First-principles data

Q: What does r2SCAN give for ClN$_{3}$Pb (P2$_{1}$/m, monoclinic) (+2.4% uniaxial strain along [001])?
A: The lowest optical phonon at the zone centre (negative if imaginary) is 27.16 cm⁻¹, the mean electronic relative permittivity is 4.837 and the long-wavelength refractive index (mean over directions) is 2.199.

Q: What does WC give for Br$_{2}$Cl$_{4}$Cs$_{2}$Se (I4/mmm, tetragonal)?
A: The lowest optical phonon at the zone centre (negative if imaginary) is 41.68 cm⁻¹.

Task: estimate the PET-MAD-S 1.6 (machine-learned potential) result for 211 MAX phase AlCV$_{2}$ (+4.5% uniaxial strain along [1-100]).
Answer: lowest optical phonon at the zone centre (negative if imaginary) 104.4 cm⁻¹

Q: What does SevenNet-0 (machine-learned potential) give for the rubidium technetium fluoride RbTcF$_{6}$ (Fm$\bar{3}$m, cubic)?
A: The lowest optical phonon at the zone centre (negative if imaginary) is 28.95 cm⁻¹.

Task: estimate the HSE06+D3 result for H (I4/mmm, tetragonal).
Answer: lowest optical phonon at the zone centre (negative if imaginary) 204.9 cm⁻¹

Task: estimate the r2SCAN result for the yttrium thallium selenide YTlSe$_{2}$ (R$\bar{3}$m, rhombohedral).
Answer: lowest optical phonon at the zone centre (negative if imaginary) 43.28 cm⁻¹, mean electronic relative permittivity 7.222, long-wavelength refractive index (mean over directions) 2.687 and birefringence (extraordinary less ordinary index) 0.127

Q: What does PBEsol give for GaO$_{4}$Sb (C2/m, monoclinic)?
A: The lowest optical phonon at the zone centre (negative if imaginary) is 102.8 cm⁻¹, the mean electronic relative permittivity is 4.209 and the long-wavelength refractive index (mean over directions) is 2.051.

Task: estimate the r2SCAN result for PtLiAgSb (F-43m).
Answer: lowest optical phonon at the zone centre (negative if imaginary) 94.47 cm⁻¹

Task: estimate the PBEsol result for mohite (Cu$_{2}$S$_{3}$Sn) (+1% uniaxial strain along [001]).
Answer: lowest optical phonon at the zone centre (negative if imaginary) 56.61 cm⁻¹

Task: estimate the r2SCAN result for In3Al2N4Sb (R3m).
Answer: lowest optical phonon at the zone centre (negative if imaginary) 23.36 cm⁻¹

Task: estimate the r²SCAN+rVV10 result for SSe$_{5}$W$_{2}$Zr (P3m1, trigonal).
Answer: lowest optical phonon at the zone centre (negative if imaginary) 20.79 cm⁻¹

Task: estimate the MACE-MPA-0 (machine-learned potential) result for the scandium titanium oxide Sc$_{4}$TiO$_{8}$ (C2/m, monoclinic).
Answer: lowest optical phonon at the zone centre (negative if imaginary) -201.4 cm⁻¹

Q: What does r2SCAN give for the Mg-Rh-Zn compound MgRhZn (Amm2, orthorhombic) (+1% biaxial strain in the (100) plane)?
A: The lowest optical phonon at the zone centre (negative if imaginary) is 80.81 cm⁻¹.

Q: What does HSE06 give for the magnesium zinc phosphide MgZn$_{2}$P$_{2}$ (P$\bar{3}$m1, trigonal)?
A: The lowest optical phonon at the zone centre (negative if imaginary) is 104.0 cm⁻¹.

Q: What does PBEsol give for the Ta-W compound Ta$_{3}$W$_{5}$ (I$\bar{4}$m2, tetragonal)?
A: The lowest optical phonon at the zone centre (negative if imaginary) is 124.5 cm⁻¹, the resistivity from phonons at 300 K (in the basal plane) is 3.926 μΩ cm, the resistivity from phonons at 300 K (along c) is 4.738 μΩ cm, the electron-phonon coupling constant λ is 0.185 and the electrons' mean free path at 300 K is 23.02 nm.

Task: estimate the LDA result for the titanium oxide Ti$_{6}$O (P$\bar{3}$1m, trigonal).
Answer: lowest optical phonon at the zone centre (negative if imaginary) 136.4 cm⁻¹

Q: What does N12 give for Sr3Sc2O5Te (P4/mmm)?
A: The lowest optical phonon at the zone centre (negative if imaginary) is -36.13 cm⁻¹, the mean electronic relative permittivity is 5.229, the long-wavelength refractive index (mean over directions) is 2.287 and the birefringence (extraordinary less ordinary index) is -0.046.

Q: What does HSE06 give for the Mg-Hf-Ag compound MgHfAg$_{4}$ (Cmmm, orthorhombic) (at 1.5 GPa)?
A: The lowest optical phonon at the zone centre (negative if imaginary) is 32.74 cm⁻¹.

Task: estimate the r2SCAN result for the silver scandium indium sulfide Ag$_{2}$ScInS$_{4}$ (I$\bar{4}$, tetragonal) (+2.4% shear strain between [001] and [100]).
Answer: lowest optical phonon at the zone centre (negative if imaginary) 31.80 cm⁻¹, mean electronic relative permittivity 6.004 and long-wavelength refractive index (mean over directions) 2.450

Task: estimate the PBEsol result for the lithium tantalum fluoride LiTaF$_{6}$ (Fm$\bar{3}$m, cubic).
Answer: lowest optical phonon at the zone centre (negative if imaginary) 13.20 cm⁻¹

Task: estimate the PBEsol result for the Mo-Rh-Al compound Mo$_{3}$RhAl$_{4}$ (Cmmm, orthorhombic).
Answer: lowest optical phonon at the zone centre (negative if imaginary) -76.71 cm⁻¹

Task: estimate the HSE06 result for the copper gallium aluminum selenide Cu$_{2}$GaAlSe$_{4}$ (I$\bar{4}$, tetragonal).
Answer: lowest optical phonon at the zone centre (negative if imaginary) 63.68 cm⁻¹

Task: estimate the vdW-DF3-opt1 result for TaNiSi (F-43m).
Answer: lowest optical phonon at the zone centre (negative if imaginary) 234.0 cm⁻¹

Q: What does CHGNet 0.3.0+D3(BJ) (machine-learned potential) give for ordered SnS$_{1.5}$Se$_{0.5}$ (P$\bar{1}$, triclinic) (+1.6% biaxial strain in the (100) plane)?
A: The lowest optical phonon at the zone centre (negative if imaginary) is 47.96 cm⁻¹.

Task: estimate the PBEsol result for the Ru-Al-Cu compound Ru$_{2}$AlCu (R$\bar{3}$m, rhombohedral) (on the lattice of Ru2NiCu).
Answer: lowest optical phonon at the zone centre (negative if imaginary) 80.65 cm⁻¹

Task: estimate the PBEsol result for the strontium cobalt germanide Sr$_{2}$Co$_{3}$Ge (R$\bar{3}$m, rhombohedral).
Answer: lowest optical phonon at the zone centre (negative if imaginary) -74.02 cm⁻¹

Task: estimate the PBEsol result for MnGaGe (P4/nmm) (+1.5% shear strain between [110] and [001]).
Answer: lowest optical phonon at the zone centre (negative if imaginary) 100.1 cm⁻¹

Q: What does r2SCAN give for the Co-Ga compound Co$_{3}$Ga (Fm$\bar{3}$m, cubic) (remark: doubtful)?
A: The lowest optical phonon at the zone centre (negative if imaginary) is 188.7 cm⁻¹.

Q: What does EAM (force field) give for A15 W (+1% uniaxial strain along [110])?
A: The lowest optical phonon at the zone centre (negative if imaginary) is 88.67 cm⁻¹.

Task: estimate the r2SCAN result for the Ba-Eu-Cd compound BaEu$_{4}$Cd (P4/mmm, tetragonal) (on the lattice of BaEu4Y) (remark: doubtful: it relaxed to a cell whose proportions differ from the given one's by over 8%).
Answer: lowest optical phonon at the zone centre (negative if imaginary) 29.67 cm⁻¹

Task: estimate the PBEsol result for InAl3As4 (P-43m) (-0.8% uniaxial strain along [001]).
Answer: lowest optical phonon at the zone centre (negative if imaginary) 65.87 cm⁻¹, mean lattice thermal conductivity at 300 K 22.91 W/(m K), lattice thermal conductivity across the c axis at 300 K 23.18 W/(m K), lattice thermal conductivity along the c axis at 300 K 22.35 W/(m K) and mean lattice thermal conductivity at 300 K with a single isotope of each element 22.94 W/(m K)

Q: What does PBEsol give for MnGa (Cmcm) (+1.2% shear strain between [100] and [010])?
A: The lowest optical phonon at the zone centre (negative if imaginary) is 71.50 cm⁻¹.